DFT results

Task: estimate the HSE06 + spin-orbit coupling result for free carriers (electrons) in calcium tin oxide (CaSn2O4) (Imma).
Answer: max. power factor/τ (Seebeck magnitude ≥ 100 μV/K, T = 300 K) 11 ×10¹⁰ W/(m K² s)